DFT results

ferroelectric LiNbO3 in R3c, (11-20) surface, 5.2 Å film; vdW-DF2; theoretical band gap E$_g$: 3.28 eV; vs measured: bulk LiNbO3 (R3c): optical gap 3.81 eV (powder, direct allowed Tauc fit, UV-Visible Tauc plot)
TaNbAsP in Imm2, (010) surface, 3.4 Å film; GGA-PBE (remark: doubtful); work function φ: 4.97 eV